Computed values

HfNiSi2 in P4/nmm, Au(Ni), 1 of 8 replaced by SevenNet-0 (machine-learned potential) -> substitution energy 1.47 eV
Cu3Au-type NbIr3, Al(Nb), 1 of 8 replaced by PET-OMAD-S (machine-learned potential) -> substitution energy 0.43 eV
rock-salt InN in Fm-3m, Mg substituting for In, 1 in 16 by HSE06 hybrid DFT (remark: doubtful: it includes the strain energy of another functional's geometry) -> substitution energy -0.65 eV
La2Au3ZnGa4 in P-4m2, In(Ga) (site 1 of 3), 1 of 16 replaced by HSE06 hybrid DFT -> substitution energy 0.30 eV
GdAg2 in I4/mmm, Y(Gd), 1 of 9 replaced by MACE-MPA-0 (machine-learned potential) -> substitution energy -0.15 eV
La3CSb in Pm-3m, Sr substituting for La, 1 in 24 by r2SCAN meta-GGA -> substitution energy 0.41 eV
W3P in C2, Te(P), 1 of 8 replaced by r2SCAN+SOC (remark: doubtful: it includes the strain energy of another functional's geometry) -> substitution energy 4.79 eV
Pd2InSb in P-6m2, Si(Sb), 1 of 8 replaced by HSE06 hybrid DFT -> substitution energy 0.51 eV
anticotunnite Mg2Si, Pb(Mg) (12-fold site), 1 of 16 replaced by OFR2 (remark: doubtful: it includes the strain energy of another functional's geometry) -> substitution energy 1.32 eV
Zr4Nb2C3N3 in C2/m, Bi(Zr), 1 of 12 replaced by r2SCAN+SOC (remark: doubtful: it includes the strain energy of another functional's geometry) -> substitution energy 8.15 eV
Ca2Bi2Se5 in P-3m1, Mg(Ca), 1 of 8 replaced by rVV10 -> substitution energy 1.80 eV
kyanite (Al2SiO5) in P-1, Pt substituting for Al (site 4 of 4), 1 in 8 by DFT (PBEsol) -> substitution energy 8.50 eV
MgRuFeP2 in I-4m2, Pt(Ru), 1 of 5 replaced by PET-OMat-S (machine-learned potential) -> substitution energy 0.65 eV
ordered ZrS0.4Se1.6 in P-1, Bi(S), 1 of 4 replaced by HSE06+D3(BJ) (remark: doubtful: it includes the strain energy of another functional's geometry) -> substitution energy 3.47 eV
MgTaIrZn in F-43m, Cu substituting for Ir, 1 in 8 by r2SCAN+SOC -> substitution energy 2.42 eV
K2PbZrTe4 in P2/m, Lu(Zr), 1 of 4 replaced by PET-MAD-S 1.6 (machine-learned potential) -> substitution energy -1.09 eV